Simulation summary

crystal & symmetry & method & conduction-band effective mass [m_0] \\
\hline
Sm2OSeF2 & P63/m & r2SCAN meta-GGA & 1.40 \\
monoclinic Li$_{2}$Sc$_{2}$HfS$_{6}$ (lithium scandium hafnium sulfide) & C2/m & r2SCAN meta-GGA & 0.61 \\
monoclinic CsW(PO$_{4}$)$_{2}$ & C2/m & r²SCAN+U & 2.80 \\
monoclinic SrCa$_{2}$MgF$_{8}$ (strontium calcium magnesium fluoride) & P2/m & r2SCAN meta-GGA & 0.56 \\
monoclinic NaCaTaS$_{4}$ (sodium calcium tantalum sulfide) & P2$_{1}$/m & r²SCAN+rVV10 & 1.20 \\
erniggliite (Tl$_{2}$SnAs$_{2}$S$_{6}$) & - & r²SCAN+rVV10 & 0.39 \\
LiRaH3 & Pm-3m & r2SCAN meta-GGA & 0.34 \\
Cs2LiAlCl6 & P-3m1 & r²SCAN+rVV10 & 0.67 \\
orthorhombic Sr$_{2}$Y$_{2}$Cu$_{2}$O$_{7}$ (strontium yttrium copper oxide) & Ima2 & r2SCAN meta-GGA & 1.10 \\
orthorhombic LiTlUSe$_{3}$ (lithium thallium uranium selenide) & Cmcm & r²SCAN+rVV10 & 5.00 \\
monoclinic Cs$_{2}$Li$_{2}$PaTe$_{4}$ (cesium lithium protactinium telluride) & C2/m & r²SCAN+rVV10 & 7.70 \\
monoclinic Rb$_{3}$Tl$_{2}$AgCl$_{6}$ (rubidium thallium silver chloride) & C2/m & r²SCAN+rVV10 & 0.66 \\
2H-TaSe$_{2}$ & - & HSE06 hybrid DFT & 1.80 \\
monoclinic HgTcF$_{6}$ (mercury technetium fluoride) & C2/m & r²SCAN+rVV10 & 0.81 \\
monoclinic Na$_{3}$GeTe$_{3}$ & P2$_{1}$/c & r²SCAN+rVV10 & 0.59 \\
orthorhombic YTeI & Pmmn & r²SCAN+rVV10 & 0.77 \\
cubic NaLi$_{3}$Ni$_{4}$F$_{12}$ (sodium lithium nickel fluoride) & Im$\bar{3}$ & r²SCAN+U & 8.70 \\
cubic ZrPtPb intermetallic & F$\bar{4}$3m & r2SCAN meta-GGA & 0.82 \\
triclinic C$_{11}$H$_{19}$NO & P$\bar{1}$ & r²SCAN+rVV10 & 2.40 \\
triclinic C$_{10}$H$_{16}$N$_{2}$O$_{8}$ & P$\bar{1}$ & r²SCAN+rVV10 & 4.70 \\
tetragonal NbF$_{4}$ (niobium fluoride) & I4/mmm & r²SCAN+rVV10 & 2.50 \\
CsZn2InCl8 & R-3 & r²SCAN+rVV10 & 0.77 \\
orthorhombic Cs$_{2}$BeSiS$_{4}$ & Fddd & r²SCAN+rVV10 & 0.83 \\
USr2Tl3Te6 & C2/m & r²SCAN+rVV10 & 4.60 \\
pseudowollastonite-type SrGeO$_{3}$ & C2/c & r2SCAN meta-GGA & 0.46 \\
cubic Tl$_{2}$ZnMnF$_{6}$ (thallium zinc manganese fluoride) & Fm$\bar{3}$m & r²SCAN+U & 0.51 \\
hexagonal Rb$_{3}$Sb & - & r²SCAN+rVV10 & 0.17 \\
Ca2LaBiO6 & R-3 & r2SCAN meta-GGA & 1.00 \\
cubic Cs$_{2}$TlAsF$_{6}$ & Fm$\bar{3}$m & r2SCAN meta-GGA & 0.59 \\
monoclinic Ba$_{2}$RuO$_{5}$(OH) & Cm & r2SCAN meta-GGA & 4.10 \\
monoclinic K$_{4}$GaBr$_{7}$ (potassium gallium bromide) & C2 & r²SCAN+rVV10 & 1.20 \\
orthorhombic Rb$_{2}$LiBrF$_{6}$ & Pmmn & r2SCAN meta-GGA & 1.80 \\